Calculated properties

Formula; Space group; Case; Functional; Remark; Shortest B-P bond length at the P core [angstrom]; d_max(B–P) at the P core [angstrom]; Length of the shortest phosphorus-phosphorus bond at the P core [angstrom]; Largest P–P bond distance at the P core [angstrom]
cubic BP; F-43m; interstitial-type Frank partial dislocation, b = 1/3⟨111⟩, line direction ⟨110⟩, stacking fault on (111), lowest-energy core structure found, dislocation dipole array with core separation 16 Å; r²SCAN; "not checked against measurements; the cell has little or no gap, so it may not be converged"; 1.86; 2.24; 2.16; 2.34